{"compound": "A15 AlMo3", "system": "+2% uniaxial strain parallel to [111]", "method": "MN12-SX", "DOS near EF (about ±0.2 eV) [states/eV per atom]": 0.366}
{"compound": "Co5PtPdNi3", "space_group": "Amm2", "method": "PBEsol", "DOS near EF (about ±0.2 eV) [states/eV per atom]": 1.068, "spin polarization P close to the Fermi level [%]": -71.55, "maximum atom-resolved spin moment [Bohr magnetons]": 1.809}
{"compound": "Y3Fe2Au", "space_group": "P4/mmm", "system": "on the lattice of Y3Ru2Au", "method": "PBEsol", "DOS near EF (about ±0.2 eV) [states/eV per atom]": 1.327, "spin polarization P close to the Fermi level [%]": -58.91, "maximum atom-resolved spin moment [Bohr magnetons]": 1.781}
{"compound": "CdI4Nb", "space_group": "#12", "system": "sheared by +0.75% between the [001] and [010] axes", "method": "rev-vdW-DF2", "DOS near EF (about ±0.2 eV) [states/eV per atom]": 0.710, "energy difference ΔE with respect to the unstrained lattice [meV per atom]": 0.100, "shear stress component [GPa]": 0.129}
{"compound": "CCdZr2", "space_group": "#194", "method": "HSE06", "DOS near EF (about ±0.2 eV) [states/eV per atom]": 0.447}
{"compound": "A15 AuV3", "system": "+0.5% uniaxial strain parallel to [001]", "method": "HSE06", "DOS near EF (about ±0.2 eV) [states/eV per atom]": 0.592}
{"compound": "FeNiPd2", "space_group": "#123", "system": "(001) plane strained biaxially by +2%", "method": "MVS", "DOS near EF (about ±0.2 eV) [states/eV per atom]": 0.600, "mean Fermi speed [10⁵ m/s]": 3.505, "spin polarization P close to the Fermi level [%]": -62.24, "maximum atom-resolved spin moment [Bohr magnetons]": 3.433}
{"compound": "Pb3Se4Sn", "space_group": "#121", "system": "lattice fixed to that of Cd3SnSe4", "method": "EV93", "DOS near EF (about ±0.2 eV) [states/eV per atom]": 0.390}
{"compound": "AlHf2Zn", "space_group": "#47", "method": "HSE06", "DOS near EF (about ±0.2 eV) [states/eV per atom]": 0.603, "mean Fermi speed [10⁵ m/s]": 3.607}
{"compound": "Ni5Au", "space_group": "P4/mmm", "method": "WC", "DOS near EF (about ±0.2 eV) [states/eV per atom]": 1.592, "spin polarization P close to the Fermi level [%]": -75.00, "maximum atom-resolved spin moment [Bohr magnetons]": 0.665}
{"compound": "Mg5Y", "space_group": "#65", "method": "PBEsol", "DOS near EF (about ±0.2 eV) [states/eV per atom]": 0.617}
{"compound": "AgPtCuAl5", "space_group": "P4mm", "system": "+1.5% uniaxial strain along [001], other dimensions held", "method": "HSE06", "DOS near EF (about ±0.2 eV) [states/eV per atom]": 0.257}